Relaxed structures from a DFT study of CH adsorbed on Ru/Si-terminated CsCl-type RuSi(110) precovered with 14.4 Si per nm²

They can include metastable forms and reference structures, such as a clean host or a free molecule. Learned potentials proposed many of the starting structures, and made any amorphous part.

A slab (CHRu32Si46), relaxed in rev-vdW-DF2 with the first 32 atoms held:
80
Lattice="10.1525 0 0 -3.3842 9.5719 0 0 0 22.5" pbc="T T F"
Ru 0.846 1.196 6
Si 3.384 1.196 6
Ru 5.922 1.196 6
Si 8.46 1.196 6
Si 0 3.59 6
Ru 2.538 3.59 6
Si 5.076 3.59 6
Ru 7.614 3.59 6
Ru -0.846 5.982 6
Si 1.692 5.982 6
Ru 4.23 5.982 6
Si 6.768 5.982 6
Si -1.692 8.375 6
Ru 0.846 8.375 6
Si 3.384 8.375 6
Ru 5.922 8.375 6
Si 0 0 8.072
Ru 2.538 0 8.072
Si 5.076 0 8.072
Ru 7.614 0 8.072
Ru -0.846 2.393 8.072
Si 1.692 2.393 8.072
Ru 4.23 2.393 8.072
Si 6.768 2.393 8.072
Si -1.692 4.786 8.072
Ru 0.846 4.786 8.072
Si 3.384 4.786 8.072
Ru 5.922 4.786 8.072
Ru -2.538 7.179 8.072
Si 0 7.179 8.072
Ru 2.538 7.179 8.072
Si 5.076 7.179 8.072
Ru 2.551 3.554 10.144
Ru 7.621 3.591 10.115
Ru -0.843 5.996 10.143
Si 1.725 6.02 10.146
Ru 4.221 5.979 10.121
Si 6.746 5.951 10.141
Ru 0.84 8.387 10.129
Ru 5.926 8.375 10.126
Ru 0.853 1.174 10.155
Si 3.365 1.159 10.19
Ru 5.899 1.215 10.182
Si 8.496 1.236 10.171
Si 0.021 3.635 10.16
Si 5.045 3.554 10.158
Si -1.712 8.338 10.156
Si 3.418 8.428 10.161
Si 0.034 0.008 12.242
Si 5.039 0.018 12.207
Ru 7.746 0.129 12.216
Si 1.644 2.355 12.156
Si 6.779 2.396 12.2
Ru -0.781 2.553 12.201
Ru 5.856 4.676 12.156
Si 3.418 4.79 12.192
Si 8.44 4.804 12.18
Ru 0.98 4.904 12.183
Si 0.044 7.147 12.182
Ru 7.489 7.066 12.23
Si 5.053 7.177 12.156
Ru 2.619 7.33 12.173
Ru 4.097 2.317 12.342
Ru -0.901 9.422 12.268
Si -1.412 7.624 14.349
Si 0.156 1.971 14.429
Si -0.031 5.658 14.378
Si 3.738 6.617 14.36
Si 2.273 8.441 14.423
Si 6.994 0.797 14.488
Si 2.518 2.559 14.476
Si 8.731 3.734 14.473
Si 6.38 4.408 14.529
Si 2.162 4.879 14.497
Si 6.241 6.907 14.453
Si 5.158 2.326 14.595
Si 0.125 9.395 14.558
Si 5.749 9.45 14.556
C 3.67 1.477 15.502
H 3.577 1.425 16.597

A slab (CHRu32Si46), relaxed in rev-vdW-DF2 with the first 32 atoms held:
80
Lattice="10.1525 0 0 -3.3842 9.5719 0 0 0 22.5" pbc="T T F"
Ru 0.846 1.196 6
Si 3.384 1.196 6
Ru 5.922 1.196 6
Si 8.46 1.196 6
Si 0 3.59 6
Ru 2.538 3.59 6
Si 5.076 3.59 6
Ru 7.614 3.59 6
Ru -0.846 5.982 6
Si 1.692 5.982 6
Ru 4.23 5.982 6
Si 6.768 5.982 6
Si -1.692 8.375 6
Ru 0.846 8.375 6
Si 3.384 8.375 6
Ru 5.922 8.375 6
Si 0 0 8.072
Ru 2.538 0 8.072
Si 5.076 0 8.072
Ru 7.614 0 8.072
Ru -0.846 2.393 8.072
Si 1.692 2.393 8.072
Ru 4.23 2.393 8.072
Si 6.768 2.393 8.072
Si -1.692 4.786 8.072
Ru 0.846 4.786 8.072
Si 3.384 4.786 8.072
Ru 5.922 4.786 8.072
Ru -2.538 7.179 8.072
Si 0 7.179 8.072
Ru 2.538 7.179 8.072
Si 5.076 7.179 8.072
Ru 5.905 1.184 10.145
Ru 2.534 3.582 10.136
Si 5.081 3.611 10.135
Ru 7.623 3.563 10.112
Ru 4.21 5.996 10.112
Si 6.787 6.008 10.115
Ru 0.841 8.361 10.145
Ru 5.934 8.365 10.136
Ru 0.843 1.199 10.153
Si 3.395 1.217 10.191
Si 8.429 1.179 10.163
Si -0.022 3.556 10.181
Si 1.678 5.948 10.18
Ru -0.853 5.972 10.153
Si 3.366 8.341 10.162
Si -1.671 8.391 10.186
Si 10.128 0.014 12.119
Ru 5.971 4.867 12.089
Ru 2.584 0.048 12.237
Si 5.078 0.023 12.212
Ru 9.203 2.295 12.241
Si 1.707 2.366 12.241
Si 6.75 2.423 12.191
Ru 4.272 2.504 12.232
Ru 0.785 4.656 12.243
Si -1.695 4.794 12.232
Si 3.373 4.813 12.18
Ru 2.499 7.095 12.234
Si 0.023 7.16 12.186
Si 5.1 7.177 12.248
Ru 4.183 9.479 12.197
Ru -2.501 7.247 12.259
Si 6.584 0.718 14.422
Si -2.257 8.502 14.36
Si 4.411 1.571 14.534
Si -0.203 1.722 14.527
Si 7.859 2.677 14.499
Si 3.958 3.954 14.525
Si 6.367 4.497 14.464
Si 0.035 5.356 14.522
Si 3.64 6.543 14.477
Si 1.395 7.268 14.502
Si 4.837 8.682 14.493
Si 1.44 3.486 14.575
Si 7.959 6.175 14.602
Si -0.059 9.131 14.622
C 6.475 9.469 15.152
H 6.539 9.426 16.252

A slab (CHRu32Si46), relaxed in rev-vdW-DF2 with the first 32 atoms held:
80
Lattice="10.1525 0 0 -3.3842 9.5719 0 0 0 22.5" pbc="T T F"
Ru 0.846 1.196 6
Si 3.384 1.196 6
Ru 5.922 1.196 6
Si 8.46 1.196 6
Si 0 3.59 6
Ru 2.538 3.59 6
Si 5.076 3.59 6
Ru 7.614 3.59 6
Ru -0.846 5.982 6
Si 1.692 5.982 6
Ru 4.23 5.982 6
Si 6.768 5.982 6
Si -1.692 8.375 6
Ru 0.846 8.375 6
Si 3.384 8.375 6
Ru 5.922 8.375 6
Si 0 0 8.072
Ru 2.538 0 8.072
Si 5.076 0 8.072
Ru 7.614 0 8.072
Ru -0.846 2.393 8.072
Si 1.692 2.393 8.072
Ru 4.23 2.393 8.072
Si 6.768 2.393 8.072
Si -1.692 4.786 8.072
Ru 0.846 4.786 8.072
Si 3.384 4.786 8.072
Ru 5.922 4.786 8.072
Ru -2.538 7.179 8.072
Si 0 7.179 8.072
Ru 2.538 7.179 8.072
Si 5.076 7.179 8.072
Si 3.383 1.198 10.118
Ru 5.916 1.201 10.085
Si 8.475 1.2 10.126
Si 5.075 3.591 10.118
Ru 7.612 3.607 10.104
Ru 0.828 8.372 10.105
Si 3.385 8.359 10.127
Ru 5.928 8.371 10.127
Ru 0.865 1.193 10.17
Si -0.001 3.58 10.203
Ru 2.494 3.621 10.207
Ru -0.828 5.969 10.192
Si 1.7 5.986 10.205
Ru 4.239 5.966 10.172
Si 6.77 5.993 10.164
Si -1.701 8.373 10.164
Si 5.058 0 12.082
Ru 7.611 0.001 12.118
Ru 4.277 2.362 12.142
Si 6.763 2.412 12.083
Si 1.753 2.343 12.224
Ru 9.213 2.367 12.171
Si 3.457 4.744 12.226
Si 8.458 4.748 12.172
Ru 5.939 4.776 12.218
Si 0.031 7.196 12.169
Ru 7.598 7.195 12.243
Ru 2.527 7.276 12.174
Ru -0.83 9.568 12.219
Si 5.096 7.186 12.252
Si 6.769 9.551 12.253
Ru 0.83 4.792 12.418
Si 7.63 1.483 14.227
Si 2.839 9.066 14.228
Si 7.143 5.463 14.299
Si -1.075 8.2 14.297
Si 3.953 0.34 14.381
Si 0.91 2.991 14.415
Si 6.08 3.345 14.386
Si 2.573 5.325 14.411
Si -0.25 0.947 14.47
Si 3.891 2.638 14.539
Si -0.802 4.555 14.52
Si 0.536 6.435 14.509
Si 4.108 7.105 14.471
Si 6.709 7.823 14.584
C 2.488 3.627 15.294
H 2.484 3.632 16.395

A slab (CHRu32Si46), relaxed in rev-vdW-DF2 with the first 32 atoms held:
80
Lattice="10.1525 0 0 -3.3842 9.5719 0 0 0 22.5" pbc="T T F"
Ru 0.846 1.196 6
Si 3.384 1.196 6
Ru 5.922 1.196 6
Si 8.46 1.196 6
Si 0 3.59 6
Ru 2.538 3.59 6
Si 5.076 3.59 6
Ru 7.614 3.59 6
Ru -0.846 5.982 6
Si 1.692 5.982 6
Ru 4.23 5.982 6
Si 6.768 5.982 6
Si -1.692 8.375 6
Ru 0.846 8.375 6
Si 3.384 8.375 6
Ru 5.922 8.375 6
Si 0 0 8.072
Ru 2.538 0 8.072
Si 5.076 0 8.072
Ru 7.614 0 8.072
Ru -0.846 2.393 8.072
Si 1.692 2.393 8.072
Ru 4.23 2.393 8.072
Si 6.768 2.393 8.072
Si -1.692 4.786 8.072
Ru 0.846 4.786 8.072
Si 3.384 4.786 8.072
Ru 5.922 4.786 8.072
Ru -2.538 7.179 8.072
Si 0 7.179 8.072
Ru 2.538 7.179 8.072
Si 5.076 7.179 8.072
Ru 0.861 1.198 10.148
Ru 2.542 3.595 10.14
Si 5.097 3.619 10.144
Ru 7.606 3.592 10.132
Ru 4.239 5.982 10.137
Si 6.794 6.01 10.148
Si -1.661 8.423 10.139
Ru 0.839 8.383 10.114
Ru 5.943 8.369 10.119
Si 8.428 1.149 10.152
Si 3.423 1.237 10.172
Ru 5.924 1.185 10.164
Si -0.032 3.546 10.181
Si 1.647 5.93 10.156
Ru -0.864 5.985 10.168
Si 3.356 8.326 10.157
Si 10.104 0.018 12.148
Si -0.055 7.256 12.148
Ru 2.651 0.127 12.227
Ru 9.164 2.24 12.197
Si 1.687 2.367 12.209
Si 6.744 2.44 12.18
Ru 4.309 2.555 12.237
Ru 0.755 4.603 12.237
Si -1.687 4.769 12.231
Si 3.399 4.813 12.209
Ru 6.016 4.932 12.229
Ru 2.373 7.033 12.165
Si 5.068 7.138 12.161
Ru 4.175 9.347 12.22
Si 1.743 9.522 12.192
Ru -2.473 7.348 12.262
Si 4.241 1.121 14.328
Si 6.998 6.188 14.316
Si -0.041 1.51 14.401
Si 3.155 6.104 14.429
Si 0.911 6.757 14.366
Si -2.678 8.794 14.393
Si 6.53 0.362 14.456
Si 7.868 2.309 14.474
Si 1.281 3.454 14.496
Si 3.77 3.575 14.505
Si -0.593 4.955 14.521
Si 4.49 8.012 14.495
Si 6.161 4.051 14.576
Si -0.376 8.769 14.607
C 6.207 7.691 15.252
H 6.176 7.656 16.353

A slab (CHRu32Si46), relaxed in rev-vdW-DF2 with the first 32 atoms held:
80
Lattice="10.1525 0 0 -3.3842 9.5719 0 0 0 22.5" pbc="T T F"
Ru 0.846 1.196 6
Si 3.384 1.196 6
Ru 5.922 1.196 6
Si 8.46 1.196 6
Si 0 3.59 6
Ru 2.538 3.59 6
Si 5.076 3.59 6
Ru 7.614 3.59 6
Ru -0.846 5.982 6
Si 1.692 5.982 6
Ru 4.23 5.982 6
Si 6.768 5.982 6
Si -1.692 8.375 6
Ru 0.846 8.375 6
Si 3.384 8.375 6
Ru 5.922 8.375 6
Si 0 0 8.072
Ru 2.538 0 8.072
Si 5.076 0 8.072
Ru 7.614 0 8.072
Ru -0.846 2.393 8.072
Si 1.692 2.393 8.072
Ru 4.23 2.393 8.072
Si 6.768 2.393 8.072
Si -1.692 4.786 8.072
Ru 0.846 4.786 8.072
Si 3.384 4.786 8.072
Ru 5.922 4.786 8.072
Ru -2.538 7.179 8.072
Si 0 7.179 8.072
Ru 2.538 7.179 8.072
Si 5.076 7.179 8.072
Ru 0.826 1.21 10.112
Si 3.403 1.222 10.115
Ru 2.55 3.579 10.136
Ru 7.609 3.575 10.145
Ru -0.863 5.97 10.144
Ru 0.856 8.349 10.112
Si -1.687 8.397 10.134
Ru 5.917 8.368 10.137
Ru 5.916 1.186 10.153
Si 8.448 1.163 10.18
Si -0.017 3.554 10.163
Si 5.097 3.605 10.187
Si 1.661 5.966 10.163
Ru 4.228 5.985 10.153
Si 6.779 6.003 10.191
Si 3.363 8.342 10.181
Ru 2.588 0.081 12.088
Si 3.36 4.801 12.118
Si 5.073 0.009 12.232
Si 10.141 0.027 12.182
Ru 9.269 2.31 12.236
Si 1.715 2.39 12.25
Si 6.792 2.374 12.185
Ru 0.798 4.695 12.197
Si -1.691 4.811 12.211
Ru 5.97 4.833 12.238
Ru 2.438 7.082 12.242
Si -0.017 7.21 12.191
Si 5.091 7.152 12.242
Ru -2.496 7.288 12.23
Ru 4.169 9.444 12.243
Ru 4.266 2.461 12.259
Si 4.516 3.717 14.36
Si -0.179 5.509 14.423
Si 6.81 0.573 14.524
Si 0.259 1.76 14.482
Si 8.169 2.486 14.504
Si 1.456 3.899 14.493
Si 7.799 6.359 14.533
Si 3.189 6.509 14.526
Si 1.099 7.465 14.498
Si -2.807 8.74 14.524
Si -0.395 9.284 14.461
Si 4.58 1.39 14.603
Si 6.712 4.347 14.623
Si 4.829 8.275 14.575
C 3.095 4.684 15.152
H 3.159 4.638 16.252
